Formula  Space group  observed  Theory  Formation energy from the elements [eV per atom]
HgZn2Te3  Cc  -  r2SCAN+rVV10  -0.41
Hg2BeTe3  Imm2  -  r2SCAN  -0.26
NaCdAs  Pnma  -  r2SCAN  -0.52
ordered Hg0.5Zn0.5O  R-3m  -  r2SCAN  -0.96
Ta3O8  Pmma  -  r2SCANh  -2.85
ZrRhCu  Pnma  -  r2SCAN  -0.53
ZnSnN2  P3m1  -  r2SCAN  0.04
KTa2Se4  Pm  -  PBEsol  -0.92
cristobalite-type BAsO4  I-4  -  r2SCAN  -1.82
Mn3Fe4  I4/mmm  -  r2SCAN  0.06
D88 Zr5Si3  -  formation enthalpy = -613 kJ/mol  r2SCAN  -0.87
ScRuP  Pnma  -  r2SCAN  -1.23